Bi2MgBa2F2 (P4/nmm) / r2SCAN+rVV10 / smallest principal plasma frequency ħω_p: 0.01 eV / intermediate principal plasma energy normalized to the largest: 1 / solar absorptivity of a planar surface: 58 % / visible light transmittance of a film 200 nm thick: 25 % / plasmonic quality factor −ε1/ε2 at 555 nm: 0.00 / R at 555 nm: 19 %
Sn2In5ZnO12 (I2_12_12_1) / r²SCAN / smallest principal plasma frequency ħω_p: 2.46 eV / intermediate principal plasma energy normalized to the largest: 0.87 / solar absorptivity of a planar surface: 68 % / visible light transmittance of a film 10 nm thick: 98 % / plasmonic quality factor −ε1/ε2 at 633 nm: 0.00 / R at 633 nm: 2 %
W5Ta4La4O27 (P-3c1), wavelength: 633, thickness: 10 / r²SCAN / smallest principal plasma frequency ħω_p: 2.97 eV / intermediate principal plasma energy normalized to the largest: 1 / photon-energy span of the optically clear window above the lowest-lying plasmon mode: 0.00 eV / R at 633 nm: 40 % / plasmonic quality factor −ε1/ε2 at 633 nm: 0.72 / CIE 1976 lightness (L*): 51
ZnLaBa2Te2 (P-3m1), wavelength: 633, thickness: 10 / r²SCAN / smallest principal plasma frequency ħω_p: 1.53 eV / intermediate principal plasma energy normalized to the largest: 0.86 / R at 633 nm: 16 % / plasmonic quality factor −ε1/ε2 at 633 nm: 0.00 / CIE 1976 lightness (L*): 42 / a*: 11
SrBa2C6F5 (P6_3/mmc) / r²SCAN / smallest principal plasma frequency ħω_p: 0.09 eV / intermediate principal plasma energy normalized to the largest: 1 / solar absorptivity of a planar surface: 54 % / visible light transmittance of a film 10 nm thick: 98 % / plasmonic quality factor −ε1/ε2 at 633 nm: 0.00 / R at 633 nm: 57 %
Mg2La6P3S4 (R-3m) / r2SCAN+rVV10 / smallest principal plasma frequency ħω_p: 0.97 eV / intermediate principal plasma energy normalized to the largest: 1 / solar absorptivity of a planar surface: 52 % / visible light transmittance of a film 200 nm thick: 6 % / plasmonic quality factor −ε1/ε2 at 555 nm: 0.00 / R at 555 nm: 13 %
ZnAl2Zr7N11 (Cm), wavelength: 555, thickness: 200 / r²SCAN / smallest principal plasma frequency ħω_p: 0.11 eV / intermediate principal plasma energy normalized to the largest: 0.96 / R at 555 nm: 12 % / plasmonic quality factor −ε1/ε2 at 555 nm: 0.00 / CIE 1976 lightness (L*): 44 / a*: 4
Sc5O7 (C2/m) / r²SCAN / smallest principal plasma frequency ħω_p: 1.33 eV / intermediate principal plasma energy normalized to the largest: 0.49 / solar absorptivity of a planar surface: 75 % / visible light transmittance of a film 10 nm thick: 93 % / plasmonic quality factor −ε1/ε2 at 633 nm: 0.00 / R at 633 nm: 8 %
ZnCu3S3Cl (R3m) / r²SCAN / smallest principal plasma frequency ħω_p: 2.88 eV / intermediate principal plasma energy normalized to the largest: 0.76 / solar absorptivity of a planar surface: 55 % / visible light transmittance of a film 200 nm thick: 7 % / plasmonic quality factor −ε1/ε2 at 555 nm: 0.00 / R at 555 nm: 17 %
ScTh2O2S3 (I4/mmm) / r²SCAN / smallest principal plasma frequency ħω_p: 0.84 eV / intermediate principal plasma energy normalized to the largest: 1 / solar absorptivity of a planar surface: 75 % / plasmonic quality factor −ε1/ε2 at 1064 nm: 0.00 / R at 1064 nm: 33 % / ΔR between polarizations at 1064 nm: 27 points
SrPr3Te4 (Pm-3m) / r²SCAN / smallest principal plasma frequency ħω_p: 4.76 eV / intermediate principal plasma energy normalized to the largest: 1 / solar absorptivity of a planar surface: 52 % / visible light transmittance of a film 200 nm thick: 19 % / plasmonic quality factor −ε1/ε2 at 555 nm: 0.00 / R at 555 nm: 6 %
Ba3RbO2 (P2_1/m) / r²SCAN / smallest principal plasma frequency ħω_p: 1.26 eV / intermediate principal plasma energy normalized to the largest: 0.90 / solar absorptivity of a planar surface: 48 % / visible light transmittance of a film 10 nm thick: 95 % / plasmonic quality factor −ε1/ε2 at 633 nm: 1.36 / R at 633 nm: 51 %
Mg3TaO2N2 (R-3m) / r²SCAN / smallest principal plasma frequency ħω_p: 0.14 eV / intermediate principal plasma energy normalized to the largest: 1 / solar absorptivity of a planar surface: 56 % / visible light transmittance of a film 200 nm thick: 67 % / plasmonic quality factor −ε1/ε2 at 555 nm: 0.00 / R at 555 nm: 6 %
ZrTe3 (Cmcm) / r2SCAN+D4 / smallest principal plasma frequency ħω_p: 0.42 eV / intermediate principal plasma energy normalized to the largest: 0.98 / solar absorptivity of a planar surface: 49 % / plasmonic quality factor −ε1/ε2 at 633 nm: 0.00 / R at 633 nm: 47 % / ΔR between polarizations at 633 nm: 12 points
AlPdO2 (R-3m) / r²SCAN / smallest principal plasma frequency ħω_p: 1.07 eV / intermediate principal plasma energy normalized to the largest: 1 / solar absorptivity of a planar surface: 58 % / visible light transmittance of a film 200 nm thick: 1 % / plasmonic quality factor −ε1/ε2 at 555 nm: 0.00 / R at 555 nm: 29 %
WTiBiO6 (F-43m) / r²SCAN / smallest principal plasma frequency ħω_p: 4.05 eV / intermediate principal plasma energy normalized to the largest: 1 / solar absorptivity of a planar surface: 58 % / visible light transmittance of a film 10 nm thick: 93 % / plasmonic quality factor −ε1/ε2 at 633 nm: 0.00 / R at 633 nm: 2 %